compound	space group	system	functional	remark	result
GaAlB$_{3}$N$_{5}$	No. 160	+0.75% biaxial strain in the (0001) plane	DFT-r2SCAN	without LO-TO splitting	highest zone-center phonon 1234 cm⁻¹
MnZn$_{6}$CoN$_{2}$	No. 139	-	PBEsol+DMFT	-	largest lasting moment of a d shell in the paramagnet 2.574 μB; largest instantaneous moment of a d shell 2.942 μB
Mg$_{5}$InAl	No. 123	-	DFT-PBEsol	-	volume 23 Å³ per atom
In$_{2}$Al$_{3}$P$_{4}$As	No. 44	-	DFT-PBEsol	-	bulk modulus 76 GPa
Ca2AuN	#166	-	PET-MAD-S 1.6 (machine-learned potential)	-	shear modulus (Hill average) 32.85 GPa; Young's modulus (Hill average) 83.60 GPa; elastic constant C11 106.1 GPa; elastic constant C12 35.49 GPa; elastic constant C13 37.51 GPa; elastic constant C33 118.5 GPa
Ba2LuBiO6	Fm-3m	-	BLYP+D3	-	formation energy -2.7 eV per atom
SrIrAl4Si2	P4/mmm	-	DFT (LDA)	-	formation energy -0.6 eV per atom
NbIr$_{5}$	No. 65	-	DFT-PBEsol	-	density of states within about 0.2 eV of the Fermi level 0.613 states/eV per atom; shear modulus (Hill average) 216.9 GPa; Young's modulus (Hill average) 540.2 GPa; Poisson's ratio (Hill average) 0.245; longitudinal speed of sound in a polycrystal 5.644 km/s; transverse speed of sound in a polycrystal 3.280 km/s
InAl$_{2}$As$_{2}$Sb	No. 6	-	DFT-HSE06	-	computed smallest direct gap 0.922 eV
NbZr$_{4}$TiN$_{6}$	No. 99	-	AM05	-	density of states within about 0.4 eV of the Fermi level 0.380 states/eV per atom
VPd7	I4/mmm	-1% uniaxial strain along [110]	MEAM (force field)	-	volume 15 Å³ per atom
Na3AsS4	Pmn21	on the lattice of Ag3AsS4	DFT-PBEsol	-	computed band gap 1.6 eV
MgLu$_{2}$SnO$_{6}$	No. 148	-	DFT (LDA)	-	static dielectric constant 12
V3Ru	Pm-3n	-	WC	doubtful: the average over energy may be far from the value at the Fermi level itself, and can even change the other way	density of states within about 0.2 eV of the Fermi level 0.827 states/eV per atom
RhCuTe$_{4}$	No. 10	-	HSEsol	without LO-TO splitting	highest zone-center phonon 236 cm⁻¹
Ba$_{4}$Pt$_{2}$ZnCuSb$_{4}$	No. 44	-	optB88-vdW	-	density of states within about 0.4 eV of the Fermi level 0.259 states/eV per atom